According to r2SCAN meta-GGA, fcc La (space group Fm-3m) has a compression modulus of 23 GPa. When La (Fm-3m) is measured, the bulk modulus is 23.1 GPa (fcc). At the MACE-MPA-0 (machine-learned potential) level, PtNiGeSi (space group P4mm) shows a compression modulus of 154 GPa.